Calculated properties

Formula; Space group; System; experimental value; Functional; Remark; Result
PbHgZnTe3; I4mm; -; -; SCAN; -; density of states N(E) averaged over approximately EF ± 0.2 eV 0.496 states/eV per atom
Ga5BN5P; Cm; -; -; DFT (PBEsol); -; atomic volume 11.6 Å³ per atom
MnIrZn4; C2/m; +0.5% uniaxial strain along [100]; -; hybrid DFT (HSE06); -; "density of states N(E) averaged over approximately EF ± 0.4 eV 0.164 states/eV per atom; highest spin moment of any atom 4.261 μ_B"
Fe2Co3; P3m1; -; -; DFT (r2SCAN); -; "density of states N(E) averaged over approximately EF ± 0.2 eV 0.829 states/eV per atom; spin polarization ratio near the Fermi energy -69.83 %; highest spin moment of any atom 2.794 μ_B"
ZnTe (zinc telluride); P4_2/mnm; -; ZnTe (F-43m): band gap = 2.3 eV (300 K); hybrid DFT (HSE06); -; computed band-gap energy 2.43 eV
SbRuO3; Pm-3m; -; -; DFT (PBEsol); doubtful; "density of states N(E) averaged over approximately EF ± 0.2 eV 0.783 states/eV per atom; spin polarization ratio near the Fermi energy -30.68 %; highest spin moment of any atom 0.620 μ_B"
FrLiHgTe2; I-4m2; -; -; DFT (r2SCAN); -; "energy at which optical absorption first reaches 10 per micrometre 1.971 eV; spectral reflectance at 589 nm 29.05 %; n(589 nm) 3.151; imaginary refractive index (589 nm) 0.731; n(193 nm) 1.413; imaginary refractive index (193 nm) 1.847"
Sc4Se; Cmce; -; -; SevenNet-0 (machine-learned potential); -; "GH 26.56 GPa; Young's modulus (Voigt–Reuss–Hill average) 70.01 GPa; Poisson's ratio νH in the Hill approximation 0.318; speed of sound (longitudinal, polycrystalline) 5.287 km s⁻¹; aggregate shear-wave velocity VS 2.731 km s⁻¹; Debye temperature (elastic) 315.0 K"
In2Al4P3Sb3; P3m1; -; -; TM; -; atomic volume 26.0 Å³ per atom
Ti2NbSb; Ama2; -1.5% biaxial strain in the (001) plane; -; DFT (PBEsol); -; atomic volume 17.2 Å³ per atom
Ba2Cu2Cd2Te5; P1; P1 order with 59% unlike pairs; -; SevenNet-l3i5 (machine-learned potential); -; formation energy from the elements -0.78 eV/atom
V3Co; Pm-3n; -3% uniaxial strain along [001]; -; TASK; -; density of states N(E) averaged over approximately EF ± 0.2 eV 0.609 states/eV per atom
Bi2Ge2O7; Fd-3m; -1.2% uniaxial strain along [001]; -; hybrid DFT (HSE06); -; "computed minimum direct band gap 4.437 eV; hole conductivity effective mass (directional harmonic mean) 2.310 m0; strain-induced change in total energy 1.427 meV atom⁻¹; σ_uniaxial (tensile > 0) -2.988 GPa"
RbAsBr4; C2; -; -; DSH; -; computed band-gap energy 4.41 eV
SnGa4S7; Pc; -; -; MACE-MPA-0+D3(BJ) (machine-learned potential); -; formation energy from the elements -0.76 eV/atom
SrRu2Ga5; Immm; +1.5% shear strain between [010] and [100]; -; HISS; -; computed band-gap energy 0.00 eV
TiMoCN; P4/mmm; -; -; DFT (PBEsol); -; lowest zone-center optical phonon frequency (negative if imaginary) 188.6 cm^-1
PbGa2Se2Te2; Cccm; on the lattice of BaGa2Se2Te2; -; DFT (PBEsol); -; "mean nearest-neighbour distance 2.638 angstrom; average nearest-neighbor distance at the 8-coordinate Pb site 3.424 angstrom"
VNi7; P-6m2; -; -; DFT (r2SCAN); -; atomic volume 10.6 Å³ per atom
ordered In0.4Ga0.6P; Cm; -2.4% uniaxial strain along [010]; -; hybrid DFT (HSE06); -; "strain-induced change in total energy 5.259 meV atom⁻¹; σ_uniaxial (tensile > 0) -3.094 GPa"
VPSiO; Pmc21; -; -; DFT (PBEsol); not the ground state; magnetization M 0.13 μ_B/atom
NbRu2Al3; P4/mmm; -; -; rMS-RPBEl; -; density of states N(E) averaged over approximately EF ± 0.2 eV 0.702 states/eV per atom
ordered In0.2Al0.4Ga0.4Sb; P1; -; -; PET-OMat-S (machine-learned potential); -; formation energy from the elements -0.13 eV/atom
Ni4FeGa5; P4/mmm; on the lattice of Ru4FeGa5; -; DFT (r2SCAN); -; density of states N(E) averaged over approximately EF ± 0.2 eV 0.520 states/eV per atom
ordered CaHf0.5Ti0.5O3; I4/m; -; -; DFT (LDA); -; computed band-gap energy 2.94 eV
RuCo2Ni2Si10; R3m; -; -; DFT (r2SCAN); -; formation energy from the elements -0.39 eV/atom
MnCoNi14; Amm2; -; -; hybrid DFT (HSE06); -; magnetization M 1.07 μ_B/atom
ZnLa2MnO6; R-3; -; -; r²SCAN+rVV10; -; atomic volume 11.7 Å³ per atom
HfAg; P4/nmm; -; -; SevenNet-l3i5 (machine-learned potential); -; formation energy from the elements -0.12 eV/atom
ScGe2 (scandium digermanide); Cmcm; -1.6% biaxial strain in the (001) plane; -; HISS; -; "density of states N(E) averaged over approximately EF ± 0.2 eV 0.280 states/eV per atom; strain-induced change in total energy 4.992 meV atom⁻¹; average in-plane stress (σxx + σyy)/2 (tensile > 0) -2.942 GPa"
NiCu4Al2; I4mm; -; -; BEEF-vdW; -; formation energy from the elements -0.06 eV/atom
Ir2PtAl3; P4/mmm; -; -; mBEEF; -; formation energy from the elements -1.10 eV/atom